{"formula": "tetragonal (P42/nmc) Hf0.5Zr0.5O2 with Mg on 3.12% of the cation sites and compensating vacancies on 1.56% of the O sites", "case": "clamped to the polar phase's (001) plane at -3% biaxial strain, in its own lowest orientation, one quasi-random Zr16Hf15MgO63 cell", "xc": "r2SCAN+rVV10", "remark": "not checked against measurements", "mean optical permittivity": 4.87}
{"formula": "tetragonal HfO2 (P42/nmc) in which aluminum takes 6.25% of the metal sites by successively filling neighboring metal planes normal to the polar phase's c axis and is compensated by vacancies at 1.56% of the oxygen positions", "case": "Hf30Al2O63 periodic cell, no epitaxial constraint, relaxed lattice", "xc": "HSE", "remark": "not checked against measurements; the tetragonal cell is distorted, and is tetragonal only on average", "mean optical permittivity": 4.33}
{"formula": "HfO2 with the monoclinic P21/c structure and 37.5% cationic substitution by Ti", "case": "stress-free, Hf20Ti12O64 SQS supercell, one configuration", "xc": "r2SCAN+rVV10", "remark": "not checked against measurements", "mean optical permittivity": 5.35}
{"formula": "P21/c ZrO2 with 3.12% of the cations replaced by Mg, charge-balanced by O vacancies at 1.56% site concentration", "case": "stress-free, Zr31MgO63 SQS supercell, one configuration", "xc": "r2SCAN+rVV10", "remark": "not checked against measurements", "mean optical permittivity": 4.80}
{"formula": "tetragonal (P42/nmc) ZrO2 with Mo on 12.5% of the cation sites and compensating vacancies on 6.25% of the cation sites", "case": "stress-free, one quasi-random Zr26Mo4O64 cell", "xc": "HSE", "remark": "not checked against measurements; the tetragonal cell is distorted, and is tetragonal only on average", "mean optical permittivity": 4.74}
{"formula": "monoclinic (P21/c) Hf0.5Zr0.5O2 with Sc on 3.12% of the cation sites and Ta on 3.12% of the cation sites", "case": "stress-free, one quasi-random Hf15Zr15ScTaO64 cell", "xc": "HSE", "remark": "not checked against measurements", "mean optical permittivity": 4.41}
{"formula": "(Sc, Mo) co-doped monoclinic ZrO2 (P21/c) with 6.25% Sc and 3.12% Mo on the cation sites", "case": "stress-free, Zr29Sc2MoO64 SQS supercell, one configuration", "xc": "r²SCAN", "remark": "not checked against measurements", "mean optical permittivity": 4.95}
{"formula": "tetragonal (P42/nmc) ZrO2 with Ga on 6.25% of the cation sites and compensating vacancies on 1.56% of the O sites", "case": "clamped to the polar phase's (001) plane at -2% biaxial strain, in its own lowest orientation, one quasi-random Zr30Ga2O63 cell", "xc": "GGA-PBEsol", "remark": "not checked against measurements", "mean optical permittivity": 5.51}
{"formula": "(Sc, Nb) co-doped monoclinic Hf0.5Zr0.5O2 (P21/c) with 12.5% Sc and 12.5% Nb on the cation sites", "case": "stress-free, Hf12Zr12Sc4Nb4O64 SQS supercell, one configuration", "xc": "r²SCAN", "remark": "not checked against measurements", "mean optical permittivity": 4.89}
{"formula": "HfO2:(In,Nb) in the polar Pca2₁ phase, on 3.12% and 3.12% of cation sites respectively", "case": "stress-free, Hf30InNbO64 SQS supercell, one configuration", "xc": "LDA", "remark": "not checked against measurements", "mean optical permittivity": 5.22}
{"formula": "t-phase HfO2 (P42/nmc) with 12.5% Sm (cation-site basis) and 3.12% compensating O vacancies (O-site basis)", "case": "stress-free, Hf28Sm4O62 SQS supercell, one configuration", "xc": "LDA", "remark": "not checked against measurements; the tetragonal cell is distorted, and is tetragonal only on average; nearer to cubic than to tetragonal", "mean optical permittivity": 5.10}
{"formula": "La,Gd-codoped m-ZrO2 (P21/c), 6.25% La and 6.25% Gd per cation site, compensating V_O on 3.12% of O sites", "case": "stress-free, Zr28La2Gd2O62 SQS supercell, one configuration", "xc": "LDA", "remark": "not checked against measurements", "mean optical permittivity": 5.18}